the cleavage of the Ga–O bond by aqueous OH⁻ in the Ga(OH)F(H₂O)-OGa(OH)₂(H₂O) cluster model of Ga₂O₃ (3 further explicit waters, etchant at 1 mol/L, hydrolysis) was studied in ωB97M-V/C-PCM//B3LYP-D4 (remark: this method missed its lab check; includes the metal's uptake of water; the metal may hold too few waters; forms with a further bridge, which can be much lower, were left out), where its ΔG(separated reactants → reactant complex) at 25 °C equals -83.7 kJ/mol, its free energy change from the separate reactants to the Ga-O bond-breaking transition state at 25 °C equals -62.9 kJ/mol and its ΔG(separated reactants → product complex) at 25 °C equals -66.4 kJ/mol.
Within r2SCAN+rVV10, a 6-atom Ir cluster on bare β-Mo2N(001) (unreacted with the surface) (remark: this method missed its lab check; rests on an intact structure that is metastable against reacting with the surface; the slab's magnetism may be an artefact; the flat form isn't level) is found to have an energy of the heaped or upright form less the flat-lying form of 0.32 eV.
Within LAK on r2SCAN geometries, an O atom (bonded to 2 In and 1 Ga; 2.90 Å from the defect) at an O vacancy (charge 0; the missing O was bonded to 4 In; nearest metals In at 1.9 Å, In at 2.1 Å, In at 2.2 Å, Ga at 3.3 Å and In at 3.6 Å) in amorphous indium-gallium oxide (1:2 In:Ga) (remark: such values missed their lab check; a learned potential made the glass) is found to have an oxygen-17 quadrupolar coupling C_Q of 4.68 MHz.
An O atom (neighbours Ga at 1.82 Å (which has 4 O), Zn at 1.92 Å (4 O), In at 2.10 Å (4 O); 2.59 Å from the defect) at an O vacancy holding one H (charge -1; as H on metal; the missing O was bonded to 2 In, 1 Ga and 1 Zn; nearest metals In at 1.3 Å, In at 2.1 Å, Ga at 2.3 Å, Zn at 2.7 Å and Ga at 3.4 Å) in non-crystalline InGaZnO₄ formed by cooling at 3 kelvin per picosecond was studied in DFT (r2SCAN) (remark: not checked against measurements; a learned potential made the glass; metals trap two of the electrons, and in HSE06 such forms are almost never as stable as charge +1; without the cell's charged background, about 0.2 eV higher per unit of positive charge; with the core hole its sign may differ), where its initial-state oxygen 1s core-electron binding energy minus its mean value in the film without defects equals -0.30 eV and its ΔEB(O 1s, initial state) with respect to the same site in the defect-free cell equals -0.61 eV.
the bond-breaking step MoOCl₄* → MoOCl₃* + Cl* on oxygen-precovered molybdenum (110), 5.3 O nm⁻² (1.12 nm² cell) was studied in harmonic transition-state theory on r2SCAN+rVV10//rev-vdW-DF2 (remark: the same calculation in rev-vdW-DF2 missed its lab check on clean surfaces' barriers; the layer rearranges into a higher form than its reference, and a lower one may exist), where its log10(reaction probability per collision from the gas) at 300 °C, site blocking by the layer ignored equals 0.0.
the loss of Br⁻ from SiBr₃ on gas-phase electron attachment to leave neutral SiBr₂ was studied in CCSD(T)//ωB97X-D3(BJ) (remark: not checked against measurements), where its thermochemical threshold at 0 K equals -1.16 eV.
Within r2SCAN+rVV10, MeSH adsorbed on bare Co(0001) (coverage 1.19 per nm², reacted: split into CH3S (on Co) and H (on Co), 1 S-H bond opened) (remark: this method missed its lab check; other products may be lower) is found to have a ΔE_ads, reactive, from the gas phase (exothermic < 0) of -2.36 eV.
a Si dangling bond (backed by three Si) near the interface of HfO2/SiO2 on Si(001) (0.7 Å into the Si from interface 4, the lower (001) face of Si against SiO2) was studied in HISS (remark: one site in one model; the same calculation in HSE06 failed its lab check), where its U_eff (q = 0) equals 1.10 eV.
Br in place of one Al atom 2.2 Å below the Al/Rh-terminated RhAl(110) surface was studied in rev-vdW-DF2 (remark: this method missed its lab check on pure metals), where its energy to replace one aluminum atom with bromine, referred to gaseous HBr less half a molecule of H₂ and to solid aluminum equals 5.27 eV and its E_segr from a like site at 4.3 Å depth to this site (negative if exothermic) equals -0.58 eV.
The reaction [C4H7O2]* + MoO2Cl2 → Cl* + [C4H7O2]MoO2Cl at a full inhibitor layer of butanoic acid (bound by nPrCOOH + OH* → C4H7O2* + H2O; 3.4 per nm²) on amorphous SiO₂ surface with an OH density of 4.1 nm⁻² (1.45 nm² cell, gas at 10 Pa) was studied in transition-state theory on r2SCAN+rVV10 (remark: not checked against measurements; one patch of a glass that a learned potential made; the slab has a lower form; with estimated vibrations), where its log10 of the net rate per site in s⁻¹ at 250 °C, ignoring competing reactions equals -11.7, its log10 of the net rate per site in s⁻¹ at 400 °C, ignoring competing reactions equals -9.3 and its log10 of the net rate per site in s⁻¹ at 550 °C, ignoring competing reactions equals -7.7.
Within r2SCAN+rVV10//rev-vdW-DF2, SiF₂N(CH₃)₂* → N(CH₃)₂* + SiF₂* on Ru/Si-terminated RuSi(110) with the CsCl structure (remark: not checked against measurements) is found to have a ΔE_rxn (species adsorbed separately) of 1.00 eV.
a supported Nb_3 cluster on bare TiN(100) (lowest form found, unreacted with the surface) was studied in DFT-PBEsol (remark: the same calculation in r2SCAN+rVV10 missed its lab check), where its energy gain per atom on clustering of isolated adatoms (positive if clustering is favorable) equals 1.67 eV, its reaction energy for cluster(N) → cluster(N−1) + isolated adatom, all adsorbed equals 2.04 eV and its excess energy per atom relative to the bulk metal equals 2.06 eV.
Hf(NMe2)4 adsorbed on bare AlN(10-10) (coverage 0.59 per nm², intact) was studied in r2SCAN+rVV10 (remark: not checked against measurements; partly dissociated, with a bond stretched by over 18%), where its adsorption energy (negative if bound) equals -5.75 eV.
one adsorbed Si atom on an W(110) substrate was studied in r2SCAN+rVV10 (remark: this method missed its lab check on barriers), where its adatom migration barrier for hopping in the most favourable direction equals 0.857 eV.
the bond scission of adsorbed CH₃F that gives CH₃* and F* on rhodium (211) was studied in r2SCAN+rVV10//rev-vdW-DF2 (remark: not checked against measurements; the slab's lower magnetic state isn't used), where its ΔE_rxn (species adsorbed separately) equals -1.34 eV.
Within PBEsol ΔSCF on r2SCAN+rVV10 geometries, an O atom (in ClMoO2; bonded to Mo, and to Hf of the surface) of the adsorbed product of the step O-H* + MoO2Cl2 → O-MoO2Cl* + HCl on hydroxyl-covered monoclinic HfO₂(001) with a bridging OH density of 7.6 × 10¹⁴ cm⁻² (coverage 0.95 per nm²) (remark: not checked against measurements; the product may have lower forms) is found to have a ΔBE(O 1s) vs. O bonded to Mo in MoO₂Cl₂(g) of -2.37 eV.
An O atom (neighbours Ga at 1.87 Å (which has 4 O), Zn at 1.96 Å (4 O), Zn at 1.99 Å (4 O), Zn at 2.12 Å (4 O); 3.94 Å from the defect) at an O vacancy (charge +2; the missing O was bonded to 2 In and 2 Zn; nearest metals In at 2.0 Å, Zn at 2.4 Å, In at 2.5 Å, Zn at 3.2 Å and Zn at 3.3 Å) in amorphous In-Ga-Zn oxide (In:Ga:Zn = 1:1:2) was studied in HSE06 ΔSCF on r2SCAN geometries (remark: not checked against measurements; a learned potential made the glass; includes a lasting rearrangement of the glass; without the cell's charged background, about 0.2 eV higher per unit of positive charge), where its core-electron binding energy shift ΔCEBE of O 1s from the O mean in the defect-free film equals 0.87 eV.
Co on Si's site in diamond cubic Si (Fd-3m) (charge 0, spin 1/2, about C3v symmetry, nucleus: Si with 4 Si at 2.34 to 2.36 Å, 3.91 Å from the atom with the most spin, mean of 3 alike) was studied in PBEsol on HSE06 geometries (remark: not fully relaxed; another electronic state than HSE06's; may be spin-contaminated; the isotropic part lacks core polarization), where its ²⁹Si Fermi contact term equals -23.6 MHz and its ²⁹Si anisotropic hyperfine parameter b (with A∥ = a + 2b) equals -3.76 MHz.
The reaction EtI → C2H4* + I* + H* (in which further bonds part too; EtI = iodoethane) on clean Ru(0001) (1.01 nm² cell) was studied in RPBE//r2SCAN+rVV10 (remark: not checked against measurements; other bonds change too), where its ΔE_rxn (separated reactants → adsorbed products, surface annealed) equals -1.85 eV.
the gas-phase dissociative ionization e⁻ + Ru(acac)(CO)2 → Ru(CO)2⁺ + acac + 2 e⁻ (acac: acetylacetonato) was studied in B2GP-PLYP-D3(BJ)//ωB97X-D3(BJ) (remark: not checked against measurements), where its thermochemical threshold at 0 K equals 12.15 eV.
rhombohedral Li₅Na₂Sn₄ (R3̄m, rhombohedral) (r2SCAN structure) was studied in PBEsol + Boltzmann transport with a constant mean free path (remark: not checked against measurements), where its relative resistivity change in a transverse magnetic field (orbital effect, averaged over three axes, B times mean free path of 100 T nm) equals 3.1 %, its relative resistivity change in a transverse magnetic field (orbital effect, averaged over three axes, B times mean free path of 1000 T nm) equals 120 %, its longitudinal orbital MR (three-axis average, field × mean free path = 100 T nm) equals 1.0 % and its longitudinal orbital MR (three-axis average, field × mean free path = 1000 T nm) equals 34 %.
Within r2SCAN + Boltzmann transport with a constant mean free path, tetragonal LuNi₄P₂ (P4₂/mnm, tetragonal) (r2SCAN structure) (remark: this method missed its lab check; the bands' parts of the mean Hall coefficient nearly cancel, so unequal scattering could change even its sign) is found to have an ordinary RH (B ∥ a, B → 0, 295 K) of 0.591 ×10⁻¹⁰ m³/C, a low-field ordinary RH (295 K, H ∥ c) of 4.97 ×10⁻¹⁰ m³/C and an ordinary ⟨RH⟩ (295 K, B → 0, orientation average) of 2.05 ×10⁻¹⁰ m³/C.
A Zn atom (bonded to 5 O; 3.96 Å from the defect) at interstitial H (charge -1; as H on metal; nearest metals Zn at 1.7 Å, Zn at 1.7 Å, In at 2.7 Å, In at 3.0 Å and Zn at 3.0 Å) in amorphous In-Zn oxide (In:Zn = 1:5) was studied in HSE06 on r2SCAN geometries (remark: such values missed their lab check; a learned potential made the glass; usually not the lowest form at this charge; the sign means little, as η is near 1), where its ⁶⁷Zn NMR quadrupolar coupling parameter C_Q equals 20.3 MHz.
Within B2GP-PLYP-D3(BJ)//ωB97X-D3(BJ), loss of neutral OH on electron ionization of gas-phase As(OH) to leave As⁺ and 2 free electrons (remark: not checked against measurements; an atom's spin-orbit lowering may be too small) is found to have a thermochemical threshold at 0 K of 12.88 eV.
Within r2SCAN+rVV10, the reaction Si-O + NH3 → Si-NH2 + H-O of one molecule with one Si-O bond in H-free amorphous silicon oxycarbide with 9 at.% C (Si₄₂C₁₀O₆₄ model) (at one 1.67 Å bond picked for a low transition state, with the attacked Si bonded to 4 O, and the leaving O to 2 Si at an angle of 158° to the bond, at the transition state) (remark: the glass is a bond-switching model) is found to have an imaginary-mode wavenumber with the rest of the host held rigid of 70 cm-1, a Si···O separation of the attacked centre and the leaving atom of 2.43 Å, an interatomic distance from the attacked Si center to the N of the reacting molecule of 1.85 Å, a distance between the N of the molecule and the transferred H of 1.05 Å and an O···H distance (leaving atom to transferred atom) of 1.68 Å.
Within r2SCAN-D4//ωB97X-D3(BJ), gaseous MoCp2Me (name: bis(cyclopentadienyl)(methyl)molybdenum) (remark: not checked against measurements) is found to have an IP_vert of 5.86 eV, a VEA of 0.44 eV, an EA_ad of 0.69 eV and an anion vertical detachment energy of 0.80 eV.
Ni(Me-amd) adsorbed on Al/Ni-terminated NiAl(110) precovered with 4.9 CN per nm² (1.64 nm² cell, Me-amd: N,N'-dimethylacetamidinate) was studied in optB88-vdW//rev-vdW-DF2 (remark: the same calculation in rev-vdW-DF2 missed its lab check on clean surfaces), where its formation energy relative to Ni(s), CH₄(g), NH₃(g) and H₂(g) equals 2.99 eV.
aqueous [Mn(H2PO4)(H2O)5]⁺ (octahedral, sextet, ligand bound by 1 phosphoryl O, protonated at phosphoryl O ×2; ligand, in any protonation state: phosphate) was studied in B3LYP-D4/C-PCM with no outer waters, where its bond length from Mn to the ligand's phosphoryl O equals 2.130 Å, its shortest Mn–OH2 bond length equals 2.219 Å and its d_max(Mn–OH2) equals 2.249 Å.
dissociative electron capture by gaseous IrOBr₂ to give IrBr₂⁻ and atomic oxygen was studied in r2SCAN-D4//ωB97X-D3(BJ) (remark: not checked against measurements; includes a large, rough spin-orbit shift), where its thermochemical threshold at 0 K equals 1.73 eV.
the reaction TiCl* → Ti* + Cl* on Si/Ti-terminated C54-TiSi2(131) (axes a < b < c) was studied in harmonic transition-state theory on r2SCAN+rVV10//rev-vdW-DF2 (remark: the same calculation in rev-vdW-DF2 missed its lab check on barriers), where its log10 of the rate constant of the forward reaction in s⁻¹ at 200 °C equals 3.0, its log10 of the rate constant of the forward reaction in s⁻¹ at 300 °C equals 4.7, its log10 of the rate constant of the forward reaction in s⁻¹ at 400 °C equals 5.8 and its log10 of the site-normalized backward rate constant in s⁻¹ at unit coverages, 300 °C equals 10.4.
Within ωB97M-V//r2SCAN+rVV10, the reaction Hf(OtBu)4 → Hf(OtBu)3* + OtBu* (Hf(OtBu)4 = tetrakis(tert-butoxo)hafnium) on amorphous WO₃ surface bearing 4.1 OH groups per square nanometer, a model of the native oxide on W metal (1.46 nm² cell) (remark: r2SCAN+rVV10 missed its lab check on barriers; a higher saddle may lie on the way; one patch of a glass that a learned potential made) is found to have an activation barrier relative to the adsorbed state of 0.20 eV and an apparent activation energy relative to the separated reactants of -1.34 eV.
Within DFT-PBEsol, La on Ru's site in a stack of amorphous HfO2 between Ru(0001) electrodes (1.0 Å from the electrode's outer plane at interface 1, at a site bonded to 1 Hf + 9 Ru, 10.5×10¹³ per cm²) (remark: one site in one model; the defect moves or rebonds away from this site; only its sign was checked against measurements) is found to have a shift of the metal/oxide barrier for electrons (positive toward higher effective work function) of -0.03 eV.